{"compound": "GaN5Sc4", "space_group": "I4/mmm", "method": "DFT (PBE)", "G_VRH [GPa]": 142.6, "E_VRH [GPa]": 344.3, "second-order elastic constant C11 [GPa]": 400.7, "second-order elastic constant C12 [GPa]": 63.01, "second-order elastic constant C13 [GPa]": 121.0}
{"compound": "Cl4Zr", "space_group": "P2/c", "system": "biaxially strained by -3.6% in the (001) plane", "method": "PBE+D3(BJ)", "total (electronic + ionic) dielectric constant": 6.6}
{"compound": "PSiSr", "space_group": "R3", "method": "PET-OMAD-S (machine-learned potential)", "volume per atom [Å3/atom]": 22.6}
{"compound": "CdO3Zn2", "space_group": "Cm", "system": "[100] axis strained uniaxially by +3%", "method": "DFT (PBEsol)", "volume per atom [Å3/atom]": 13.3}